Computed values

LaFeSi (No. 129), uniaxially strained by -3% along [001] | PBEsol | unit cell dimension a 4.065 angstrom | unit-cell parameter c 6.810 angstrom | density 6.576 g/cc | average nearest-neighbour interatomic distance 2.529 angstrom | min. La–1NN distance 2.967 angstrom | longest center-to-vertex distance in the La coordination polyhedron 3.259 angstrom; vs experimental value: unstrained LaFeSi (PbFCl type, P4/nmm): a = 4.062, c = 7.179 Å
TiV₂NbO₈ (No. 35), +3% [001]/[100] shear strain | PBEsol | magnetic moment per atom 0.2 Bohr magnetons per atom